Simulation summary

rev-vdW-DF2//r2SCAN+rVV10 predicts that the removal of one surface atom as AlF3(g) on structurally rearranged OH-functionalized amorphous Al₂O₃ that has adsorbed 5.4 HF molecules per square nanometer (cell area 1.11 nm²) (remark: not checked against measurements; a rebuilt layer, which a real surface needn't reach; an upper bound; one patch of a glass that a learned potential made) has a removal energy at the easiest site found, with any ligands taken from the surface of 3.28 eV. rev-vdW-DF2//r2SCAN+rVV10 gives the removal of one surface atom as SiF4(g) on Si(100)-(2×1) passivated with one H per dimer atom (two per dimer) at an adsorbed HF coverage of 5.1 per nm² (cell area 1.18 nm²) (remark: not checked against measurements; a rebuilt layer, which a real surface needn't reach; an upper bound) a removal energy at the easiest site found, with any ligands taken from the surface of 1.00 eV. rev-vdW-DF2//r2SCAN+rVV10 gives the removal of one surface atom as H2O(g) on restructured bare (010) surface of β-Ga₂O₃ following adsorption of 5.1 molecules of HCl per square nanometer (cell area 1.37 nm²) (remark: not checked against measurements; a rebuilt layer, which a real surface needn't reach; an upper bound) a removal energy at the easiest site found, with any ligands taken from the surface of 2.08 eV. rev-vdW-DF2//r2SCAN+rVV10 gives the removal of one surface atom as SiO(g) on Cl-terminated Si₀.₅Ge₀.₅(100)-(2×1) (one Cl per dimer atom) after adsorption of 3.3 O atoms/nm² (cell area 1.23 nm²) (remark: not checked against measurements; a rebuilt layer, which a real surface needn't reach; an upper bound; one random arrangement of the alloy) a removal energy at the easiest site found, with any ligands taken from the surface of 3.72 eV. rev-vdW-DF2//r2SCAN+rVV10 gives the removal of one surface atom as CuH(g) on copper (110) surface, bare before adsorption, with 8.4 × 10¹⁴ H atoms/cm² adsorbed (cell area 0.72 nm²) (remark: not checked against measurements; an upper bound) a removal energy at the easiest site found, with any ligands taken from the surface of 3.32 eV. r2SCAN+rVV10 gives the removal of one surface atom as GeH2(g) on initially unpassivated, dimerized germanium (100) in the buckled p(2×2) structure, after adsorbing 6.3 hydrogen atoms per nm² (cell area 1.28 nm²) (remark: not checked against measurements; an upper bound) a removal energy at the easiest site found, with any ligands taken from the surface of 5.28 eV. rev-vdW-DF2//r2SCAN+rVV10 predicts that the removal of one surface atom as TiCl4(g) on initially bare anatase TiO2(101), after adsorbing 7.8 HCl per nm² (1.16 nm² cell) (remark: not checked against measurements; an upper bound) has a removal energy at the easiest site found, with any ligands taken from the surface of 1.51 eV. r2SCAN+rVV10 predicts that the removal of one surface atom as AlO(g) on initially bare Al(111), after adsorbing 10.9 O per nm² (0.83 nm² cell) (remark: not checked against measurements; an upper bound) has a removal energy at the easiest site found, with any ligands taken from the surface of 7.21 eV.